When an O atom (in C8H11O2Si; bonded to C and Si; accepting an H bond from O) of the adsorbed product of the step O-H* + SiPh(OMe)3 → O-SiPh(OMe)2* + MeOH on amorphous SiO2 with 4.1 OH per nm² (coverage 0.69 per nm²) is calculated with HSE06 ΔSCF on r2SCAN+rVV10 geometries (remark: its lab check passed, but had no case like this; one small patch, and a learned potential made the glass; the surface is metastable, as it has a lower form; the product may have lower forms), the O 1s binding energy (referenced to the vacuum level of the adsorbate-free surface, calibrated to one measured line) is 538.38 eV and the O 1s binding energy shift relative to the substrate peak is 0.21 eV.
When a surface O atom (bonded to 2 Hf, and to C of the adsorbate; 0.9 Å below the adsorbate-free surface's top heavy atom) beside intact adsorbed MeCHO on hydroxylated monoclinic HfO2(-111), with 2.3 terminal OH and 2.3 bridging OH per nm² (coverage 0.76 per nm²) is calculated with HSE06 ΔSCF on r2SCAN+rVV10 geometries (remark: its lab check passed, but had no case like this; a bond of the surface opens), the O 1s binding energy (referenced to the vacuum level of the adsorbate-free surface, calibrated to one measured line) is 536.37 eV and the O 1s binding energy shift relative to the substrate peak is 1.17 eV.
We ran PBEsol ΔSCF on r2SCAN+rVV10 geometries on a surface O atom (bonded to 2 H and Al; donating an H bond to O; level with the adsorbate-free surface's top heavy atom) beside reacted CF3COOH (split into C2F3O2 (on Al) and H (on O)) on amorphous Al2O3 with a surface OH density of 7.2 nm⁻² (coverage 0.90 × 10¹⁴ cm⁻²) (remark: its lab check passed, but had no case like this; one small patch, and a learned potential made the glass; the surface is metastable, as it has a lower form; other products may be lower) and found that its O 1s binding energy (referenced to the vacuum level of the adsorbate-free surface, calibrated to one measured line) is 539.89 eV and its O 1s binding energy shift relative to the substrate peak is 3.84 eV.
We ran PBEsol ΔSCF on r2SCAN+rVV10 geometries on a surface O atom (bonded to 2 H and Zn; donating 2 H bonds to O; level with the surface's top heavy atom; one of 4 alike) of hydroxylated wurtzite ZnO(10-10), with 3.0 terminal OH, 3.0 bridging OH and 3.0 H2O per nm² and found that its EB(O 1s) (E_vac = 0, calibrated to one experimental line) is 537.17 eV and its O 1s binding energy shift relative to the substrate peak is 2.12 eV.
When an O atom (in C5O5W; bonded to C, and to Ru of the surface; O-C 1.25 Å, O-surface Ru 2.16 Å) of reacted W(CO)6 (split into C5O5W (on Ru) and CO (on Ru)) on clean Ru(0001) surface (coverage 0.99 × 10¹⁴ cm⁻²) is calculated with RPBE ΔSCF on r2SCAN+rVV10 geometries (remark: its lab check passed, but had no case like this; other products may be lower), the O 1s XPS peak position on a Fermi-referenced binding-energy scale calibrated with one measured line is 530.63 eV.
When an O atom (in CO2; bonded to C) of reacted CO2 (turned into C2H3O2 (with CH3 from the slab, on Si)) on Si(111) slab with every first-layer Si terminated by a single CH3 (coverage 0.87 × 10¹⁴ cm⁻²) is calculated with r2SCAN ΔSCF on r2SCAN+rVV10 geometries (remark: other products may be lower; less sure, as electrons probably drifted into a level that the hole pulls down), the O 1s binding energy (referenced to the vacuum level of the adsorbate-free surface, calibrated to one measured line) is 535.76 eV.
When a surface O atom (bonded to H and In; accepting an H bond from O; 0.1 Å above the adsorbate-free surface's top heavy atom) beside intact adsorbed pyridine on amorphous InGaZnO4 with a surface OH density of 6.9 nm⁻² (coverage 0.86 × 10¹⁴ cm⁻²) is calculated with r2SCAN ΔSCF on r2SCAN+rVV10 geometries (remark: its lab check passed, but had no case like this; one small patch, and a learned potential made the glass; the surface is metastable, as it has a lower form; a bond of the surface opens), the O 1s binding energy (referenced to the vacuum level of the adsorbate-free surface, calibrated to one measured line) is 535.90 eV, the O 1s binding energy shift relative to the substrate peak is 1.36 eV, the O 1s initial-state shift vs. the substrate line is 0.04 eV and the core-hole screening contribution to the O 1s BE shift relative to the substrate signal is 1.32 eV.
We ran r2SCAN ΔSCF on r2SCAN+rVV10 geometries on a surface O atom (bonded to 3 Y; 0.3 Å below the surface's top heavy atom) of fluorinated bixbyite Y2O3(111) surface (9.3 F/nm²) (remark: its lab check passed, but had no case like this; one of several forms of this termination) and found that its EB(O 1s) (E_vac = 0, calibrated to one experimental line) is 533.75 eV, its O 1s binding energy shift relative to the substrate peak is -0.10 eV, its O 1s initial-state shift vs. the substrate line is -0.22 eV and its core-hole screening contribution to the O 1s BE shift relative to the substrate signal is 0.12 eV.
We ran PBEsol ΔSCF on r2SCAN+rVV10 geometries on an O atom (in C2H2F3O2; bonded to H and C) of reacted CF3COOH (turned into C2H2F3O2 (with H from the slab, on Si)) on Si0.5Ge0.5(100)-(2×1), with one H on each dimer atom (coverage 0.82 per nm²) (remark: one random arrangement of the alloy; other products may be lower) and found that its O 1s binding energy (referenced to the vacuum level of the adsorbate-free surface, calibrated to one measured line) is 537.96 eV.
When the mean line of the regular O atoms inside the amorphous SiO2 in a stack of simulation model 2 of a non-crystalline HfO2 layer over non-crystalline SiO2 is calculated with HSE06 ΔSCF (remark: one small model of the interface; includes this model's interface dipole), the EB(O 1s) with respect to the VBM of a-HfO2, calibrated with a single experimental peak is 529.39 eV.
We ran PBEsol ΔSCF on r2SCAN+rVV10 geometries on a surface O atom (bonded to H and 2 Zr, and to Mo of the adsorbate; 0.1 Å above the adsorbate-free surface's top heavy atom) beside the adsorbed product of the step O-H* + MoO2Cl2 → O-MoO2Cl* + HCl on (001)-oriented monoclinic ZrO2 after surface hydroxylation (7.5 × 10¹⁴ OH/cm² in bridging sites) (coverage 0.93 × 10¹⁴ cm⁻²) (remark: its lab check passed, but had no case like this; the product may have lower forms) and found that its O 1s binding energy (referenced to the vacuum level of the adsorbate-free surface, calibrated to one measured line) is 537.06 eV and its O 1s binding energy shift relative to the substrate peak is 1.93 eV.
We ran RPBE ΔSCF on r2SCAN+rVV10 geometries on an O atom (bonded to C, and to Ti of the surface; O-C 1.24 Å, O-surface Ti 2.10 Å) of intact adsorbed W(CO)6 on bare TiN(100) (coverage 0.86 per nm²) (remark: its lab check passed, but had no case like this) and found that its O 1s XPS peak position on a Fermi-referenced binding-energy scale calibrated with one measured line is 531.66 eV.
We ran PBEsol ΔSCF on r2SCAN+rVV10 geometries on a surface O atom (bonded to 2 Si of the adsorbate; 1.3 Å above the adsorbate-free surface's top heavy atom) beside reacted Si2H6 (split into HOSi (with O from the slab, on Ir), 4 × H (on Ir) and SiH (on Ir and O)) on Ir(111)-(2×2)-O (θ = 1/4, fcc sites) (coverage 0.98 × 10¹⁴ cm⁻²) (remark: its lab check passed, but had no case like this; other products may be lower) and found that its O 1s XPS peak position on a Fermi-referenced binding-energy scale calibrated with one measured line is 530.86 eV.